Formula	Symmetry	Method	Electronic permittivity	Ionic permittivity	Refractive index	Birefringence	Reflectance below the gap	Electronic polarisability [Å³ per formula unit]
TlFe3(SO4)2(OH)6	R-3m	r2SCAN+U and HSE06	3.31	6.66	1.82	0.048	0.085	28.7